Calculated properties

Q: What does RPBE//r2SCAN+rVV10 give for the reaction S(g) → S(surface) on S adsorbed on clean Ru(10-10), coverage 8.7 nm⁻² (0.92 nm² cell) (remark: r2SCAN+rVV10 missed its lab check; r2SCAN+rVV10's magnetism here may be an artefact)?
A: The mean reaction energy (from zero up to this coverage) is -5.03 eV.

Q: What does PBEsol give for the band of the Hf-O stretch of OH bonded to Ga and Hf (mixed with the Ga-O stretch of OH bonded to Ga and Hf; one mode per cell) at the reacting site after the step O-H* + GaEt3 → O-GaEt2* + C2H6 on hydroxylated monoclinic HfO2(-111), with 2.3 terminal OH and 2.3 bridging OH per nm² (1.3 nm² cell) (remark: not checked against measurements; the product may have lower forms; less sure, as it couples to atoms that were held)?
A: The infrared intensity (per cell, field normal to the surface) is 5.3 km/mol.

Q: What does HSE06 give for the C–Zn complex (C_O–Zn_Al) in alpha-Al2O3 (R-3c) (charge -1, spin 1, about C1 symmetry, nucleus: Al with 5 O at 1.86 to 1.97 Å and 1 C at 2.07 Å, 2.07 Å from the atom with the most spin) (remark: the isotropic part lacks core polarization)?
A: The isotropic ²⁷Al hyperfine coupling a is 37.8 MHz and the axial ²⁷Al hyperfine coupling b (A∥ = a + 2b) is 6.04 MHz.

Task: estimate the r2SCAN+rVV10 result for an isolated TiO2(101) slab of 6 cation layers cleaved from bulk anatase (I41/amd) (2×1 cell, bare, doped with 2 Gd for Ti and 1 O vacancy per 39 Å² cell, dopants in the outermost cation layer) (remark: not checked against measurements).
Answer: mean change on doping in the bond vectors of cation layer 1 (counted from the face near the dopants) 0.88 Å, mean change on doping in the bond vectors of cation layer 2 (counted from the face near the dopants) 0.16 Å, mean change on doping in the bond vectors of cation layer 3 (counted from the face near the dopants) 0.06 Å, mean change on doping in the bond vectors of cation layer 4 (counted from the face near the dopants) 0.03 Å, mean change on doping in the bond vectors of cation layer 5 (counted from the face near the dopants) 0.01 Å and mean change on doping in the bond vectors of cation layer 6 (counted from the face near the dopants) 0.01 Å

Task: estimate the r2SCAN+rVV10 result for the reaction NH2(surface) + 1/2 Br2(g) → Br(surface) + 1/2 N2(g) + H2(g) on GaN(10-10) with one NH2 on each top Ga and one H on each top N, after 4.1 NH2 per nm² are replaced by Br (0.99 nm² cell) (remark: not checked against measurements).
Answer: mean reaction energy (from zero up to this coverage) -0.61 eV

Q: What does r2SCAN + transition-state theory with a kT/h prefactor give for a single oxygen vacancy near the interface between (100)-oriented orthorhombic Hf0.5Zr0.5O2 and the amorphous SiO2 beneath it (5.0 Å into the amorphous SiO2 from interface 1, total charge 0, reaction: Si-Si + HF → Si-F + H-Si) (remark: one path at one site in one model; may include a change elsewhere in the stack; not checked against measurements)?
A: The log10 of the zero-point-corrected forward rate per second (at 125 °C) is -1.3, the log10 of the zero-point-corrected forward rate per second (at 400 °C) is 4.7, the log10 of the zero-point-corrected reverse rate per second (at 125 °C) is -24.6 and the log10 of the zero-point-corrected reverse rate per second (at 400 °C) is -9.0.

Task: estimate the harmonic transition-state theory on RPBE//rev-vdW-DF2 result for (CH3)3CNH2* dissociation to (CH3)3CNH* and H* on the PhEt-covered Mo(110) surface (1.7 PhEt/nm²) (1.75 nm² cell, PhEt: ethylbenzene) (remark: the barrier may be too high, as the path starts above the reactants' lowest state; the layer rearranges into a higher form than its reference, and a lower one may exist; the search may have missed a lower arrangement of the layer; may be too fast, as any rise to the separated fragments isn't counted).
Answer: log10 of the forward rate constant in s⁻¹ (200 °C) 1.8, log10 of the forward rate constant in s⁻¹ (300 °C) 3.7 and log10 of the forward rate constant in s⁻¹ (400 °C) 5.1

Q: What does LAK on r2SCAN geometries give for an O atom (bonded to 2 Ga and 2 Zn; 2.02 Å from the defect) at an O vacancy (charge +2; the missing O was bonded to 2 Ga and 2 Zn; nearest metals Ga at 1.9 Å, Zn at 2.4 Å, Ga at 2.4 Å, Zn at 2.5 Å and Zn at 3.6 Å) in amorphous In-Ga-Zn oxide (In:Ga:Zn = 2:1:3) (remark: such values missed their lab check; a learned potential made the glass; includes a lasting rearrangement of the glass)?
A: The quadrupole coupling C_Q of ¹⁷O is -3.11 MHz.

Task: estimate the r2SCAN result for CdTe:N (F-43m, N_N = 9.0×10²⁰ cm⁻³, 6.25% of Te sites) (periodic array of neutral dopants, at the undoped r2SCAN+rVV10 lattice, no spin-orbit coupling) (remark: not checked against measurements).
Answer: band velocity relative to the undoped band's (corrected for the array's band folding, at the Fermi surface) 0.91, spectral weight kept by the unfolded band (at the Fermi surface) 90 %, share of the band on N (at the Fermi surface) 3.1 % and share of the band on the replaced atom before doping (at the Fermi surface) 5.2 %

Task: estimate the scalar-relativistic CCSD(T) result for an isolated pair of neutral Ta and Hg atoms (lowest electronic state found, head-on collision, by centre-of-mass energy) (remark: not checked against measurements; lacks spin-orbit coupling, which matters here).
Answer: distance of closest approach (at 1 eV) 2.336 Å, distance of closest approach (at 30 eV) 1.559 Å and distance of closest approach (at 100 eV) 1.261 Å

Task: estimate the HSE06 ΔSCF on r2SCAN+rVV10 geometries result for a C atom (in C8H23N4Ta; bonded to 3 H and N; one of 7 alike) of the adsorbed product of the step O-Ta(NMe2)4* + H → O-Ta(NMe2)3(NMeCH2)* + H2 (earlier: Ta(NMe2)5 binds at O-H and loses NMe2 as HNMe2) on low-cristobalite SiO2 (101) facet terminated by single silanols at 4.9/nm² (coverage 0.61 per nm²) (remark: not checked against measurements; the product may have lower forms).
Answer: core-level C 1s binding-energy shift (relative to C bonded to 3 H and N in gaseous Ta(NMe2)5) 0.32 eV

Task: estimate the HSE06 on r2SCAN geometries result for a Zn atom (bonded to 5 O; 3.32 Å from the defect) at interstitial H (charge -1; as a hydroxyl; nearest metals Ga at 2.5 Å, In at 2.7 Å, In at 2.8 Å, In at 3.2 Å and Ga at 3.2 Å) in In-Ga-Zn oxide (amorphous, 1:4:1 metal atomic ratio) (remark: such values missed their lab check; a learned potential made the glass; metals trap two of the electrons, and in HSE06 such forms are almost never as stable as charge +1).
Answer: quadrupole coupling C_Q of ⁶⁷Zn -13.2 MHz